r2SCANh gives BaPbTi<sub>2</sub>O<sub>6</sub> (space group I4mm) a magnetic moment of 0.00 μB/atom. r2SCAN gives the (11-20) surface of Nb3Mo4 (space group R-3m) a work function of 4.48 eV. Measurements on LuCl3 (γ) find a formation enthalpy of -227.9 kcal/mol (298 K). r2SCAN predicts that lutetium chloride (LuCl<sub>3</sub>) (space group R-3c) has a formation energy of -2.53 eV/atom. r2SCAN gives Tm<sub>2</sub>PdSi<sub>3</sub> (space group P6/mmm) a volume of 18.7 Å³/atom. r2SCAN gives a Sc<sub>15</sub>Ru<sub>20</sub>In<sub>4</sub>Ga(100) slab (space group I4/m) a surface energy of 1.98 J/m2. r2SCAN+U with the gap of HSE06, with independent particles predicts that Zr<sub>11</sub>VO<sub>24</sub> (space group P1) has a film's extinction coefficient k at 365 nm of 0.01 and a film's refractive index n at 365 nm of 2.21. HSE06 gives Sc2(CH2O2N)(OCN)(OH)3F (space group P1) a calculated least direct gap of 6.30 eV, a density of 2.15 g/cm³ and an energy above competing phases of 63 meV/atom. r2SCAN gives molybdenum diboride (MoB<sub>2</sub>) (space group R-3m) (spin-orbit: if heavy) a resistivity at 300 K of a square wire 8 nm wide in r2SCAN, with any correction for spin-orbit coupling of 19.0 μΩ cm. r2SCAN predicts that a CuBe<sub>2</sub>(001) slab (space group I4/mmm) has a surface energy of 2.23 J/m2. r2SCAN gives a sodalite-type Mg<sub>4</sub>P<sub>6</sub>N<sub>12</sub>S(321) slab (remark: may be polar) a surface energy of 2.24 J/m2. r2SCAN gives Nb<sub>2</sub>VB<sub>6</sub> (space group R-3m) a shear modulus of 223 GPa and a Young's modulus of 526 GPa. Boltzmann equation in r2SCAN+rVV10 gives ZnAlAsSe (space group Pmm2) (temperature: 300) a mean lattice thermal conductivity in r2SCAN with dispersion forces at 300 K of 16.7 W/(m K), a lattice thermal conductivity in its worst direction at 300 K by the Boltzmann equation in r2SCAN of 14.51 W/(m K), a ratio of the best direction's lattice thermal conductivity to the worst's at 300 K by the Boltzmann equation in r2SCAN of 1.38, a mean width of the phonons, as a share of their frequency, at 300 K by the Boltzmann equation in r2SCAN of 0.98 % and a share of the lattice thermal conductivity that is tunnelling between modes at 300 K by the Boltzmann equation in r2SCAN of 0.28 %. evGW0 from r2SCAN predicts that K<sub>2</sub>Sn<sub>2</sub>O<sub>3</sub> (space group I2<sub>1</sub>3) has a least direct gap by evGW0 of 2.80 eV. r2SCAN gives SrCaNi<sub>2</sub>H<sub>6</sub> (space group Fm-3m) a volume of 9.2 Å³/atom. r2SCAN gives NaBaNb<sub>2</sub>O<sub>5</sub>N (space group Cm) a density of 5.42 g/cm³, an energy above competing phases of 49 meV/atom and a cohesive energy of 6.10 eV/atom. r2SCAN+U gives BeScAlO4 (space group Pnma) (no spin) a shear modulus of 116 GPa and a Young's modulus of 295 GPa. r2SCAN+U+rVV10 predicts that NbVO<sub>4</sub> (space group I4<sub>1</sub>md) has a shear modulus of 98 GPa and a Young's modulus of 258 GPa. r2SCAN gives MgHg<sub>3</sub> (space group Pm-3m) a formation energy of -0.07 eV/atom. r2SCAN gives FeNi<sub>2</sub>BeB<sub>2</sub> (space group Fmm2) a formation energy of -0.20 eV/atom. r2SCAN+rVV10 gives Ga<sub>2</sub>GeTe (space group Pmc2<sub>1</sub>) a volume of 26.1 Å³/atom. r2SCAN gives LiAlSi<sub>7</sub>As<sub>2</sub> (space group C2/m) a formation energy of -0.20 eV/atom. r2SCAN gives the (105) surface of Fe4N (space group I4/mmm) a work function of 4.05 eV. r2SCAN+rVV10 predicts that La<sub>2</sub>CuSbSe<sub>5</sub> (space group Pnma) has a shear modulus of 22 GPa and a Young's modulus of 59 GPa. r2SCAN+rVV10 gives a PSe(100) slab (space group P2<sub>1</sub>/c) a surface energy of 0.13 J/m2.